DFT results

Ca2Nb2O7 (space group C2/m) by DFT-r2SCAN → electron Frohlich coupling 6.03, mean longitudinal polar phonon 70 meV
Nb3Sb2Te5 (space group I-43m) by DFT-r2SCAN → electron Frohlich coupling 0.072, electron polaron binding 1.6 meV, electron polaron mass 0.35 m_e, hole Frohlich coupling 0.190, hole polaron binding 4.2 meV, hole polaron mass 2.0 m_e